First-principles data

Q: What does BEEF-vdW give for the (001) facet of Ti3Cu2O (space group P4_132, cubic) (t_film = 10.0 Å)?
A: The D(E) averaged from about 0.2 eV below to about 0.2 eV above E_F is 1.029 states/eV per atom.

Task: estimate the HSEsol result for Sr2IrO3 (space group Immm).
Answer: D(E) averaged from about 0.2 eV below to about 0.2 eV above E_F 0.221 states/eV per atom

Task: estimate the r2SCAN+SOC result for ZrTi2C3 (space group I4/mmm, tetragonal).
Answer: D(E) averaged from about 0.2 eV below to about 0.2 eV above E_F 0.125 states/eV per atom

Q: What does r2SCAN meta-GGA give for CaLaPd4Ga2 (space group P-6m2, hexagonal)?
A: The D(E) averaged from about 0.2 eV below to about 0.2 eV above E_F is 0.481 states/eV per atom.

Q: What does HSE06 hybrid DFT give for the (001) surface of MgGa12 (space group Im-3) (11.6 Å film)?
A: The D(E) averaged from about 0.2 eV below to about 0.2 eV above E_F is 0.369 states/eV per atom.

Task: estimate the r2SCAN meta-GGA result for the (001) surface of CaCuBi (space group P4/nmm) (13.8 Å film) (remark: doubtful).
Answer: D(E) averaged from about 0.2 eV below to about 0.2 eV above E_F 0.064 states/eV per atom

Q: What does HSEsol give for Ca2LaGa6 (space group P6/mmm, hexagonal)?
A: The D(E) averaged from about 0.2 eV below to about 0.2 eV above E_F is 0.400 states/eV per atom.

Q: What does HSE06 hybrid DFT give for Ag5Cu3 (space group C2/m, monoclinic)?
A: The D(E) averaged from about 0.2 eV below to about 0.2 eV above E_F is 0.227 states/eV per atom.

Task: estimate the DFT-LDA result for a (010) slab of Ru2PtGa3 (thickness ≈ 13 Å, indexed as {110} in the underlying cubic cell, Fe substituted for the outermost Ru) (remark: doubtful).
Answer: D(E) averaged from about 0.2 eV below to about 0.2 eV above E_F 0.733 states/eV per atom

Q: What does HSE12s give for the (110) facet of ZrNiCuAl (space group F-43m, cubic) (t_film = 8.6 Å)?
A: The D(E) averaged from about 0.2 eV below to about 0.2 eV above E_F is 0.504 states/eV per atom.

Task: estimate the TM result for the (100) facet of MgIrGe (space group P4/nmm, tetragonal) (t_film = 10.2 Å).
Answer: D(E) averaged from about 0.2 eV below to about 0.2 eV above E_F 0.418 states/eV per atom

Q: What does GGA-PBEsol give for the (110) facet of NbIr8 (space group I4/mmm, tetragonal) (t_film = 17.4 Å)?
A: The D(E) averaged from about 0.2 eV below to about 0.2 eV above E_F is 1.007 states/eV per atom.

Task: estimate the HSE06 hybrid DFT result for the (001) facet of BaAg4As2 (space group P4_2/mnm, tetragonal) (t_film = 10.7 Å).
Answer: D(E) averaged from about 0.2 eV below to about 0.2 eV above E_F 0.176 states/eV per atom

Task: estimate the GGA-PBEsol result for the (100) facet of D022 VAl3 (space group I4/mmm, tetragonal) (t_film = 3.7 Å).
Answer: D(E) averaged from about 0.2 eV below to about 0.2 eV above E_F 0.776 states/eV per atom, spin polarization around the Fermi energy -7.85 % and largest atomic spin magnetic moment 1.319 μ_B

Q: What does optB86b-vdW give for the (11-20) facet of HgSnBi2 (space group R-3m, rhombohedral) (t_film = 8.8 Å)?
A: The D(E) averaged from about 0.2 eV below to about 0.2 eV above E_F is 0.635 states/eV per atom.

Task: estimate the r2SCAN meta-GGA result for the (101) facet of YCu4Al2 (space group I4/mmm, tetragonal) (t_film = 7.9 Å) (remark: doubtful).
Answer: D(E) averaged from about 0.2 eV below to about 0.2 eV above E_F 0.335 states/eV per atom